First-principles data

1. AlGa$_2$SbAs$_2$ (Imm2), (0 1 0) surface plane, d$_{slab}$ = 18.8 Å: GGA-PBE surface energy 0.55 J/m²
2. Mo$_2$Nb (P$\bar{3}$m1), (0001) surface plane, d$_{slab}$ = 14.0 Å: GGA-PBE surface energy 3.09 J/m²
3. Co$_2$LaGe (R$\bar{3}$m), (11$\bar{2}$0) surface plane, d$_{slab}$ = 8.1 Å: GGA-PBE (remark: doubtful: it includes the strain energy of another functional's geometry) surface energy 1.29 J/m²
4. PbSrF$_4$ (R$\bar{3}$m), (11$\bar{2}$0) surface plane, d$_{slab}$ = 4.2 Å: GGA-PBE surface energy 0.29 J/m²
5. rock-salt sodium hydride, (0 0 1) surface plane, d$_{slab}$ = 12.0 Å: GGA-PBEsol surface energy 0.24 J/m²
6. NiPd$_2$Co (Pmmm), (1 1 0) surface plane, d$_{slab}$ = 4.3 Å: LDA surface energy 2.24 J/m²
7. TaSi$_2$C$_2$Sn (P3m1), (11$\bar{2}$0) surface plane, d$_{slab}$ = 6.2 Å: GGA-PBE surface energy 1.42 J/m²
8. Cd$_2$SeTe (P3m1), (11$\bar{2}$0) surface plane, d$_{slab}$ = 8.9 Å: BLYP (remark: doubtful: it includes the strain energy of another functional's geometry) surface energy 0.08 J/m²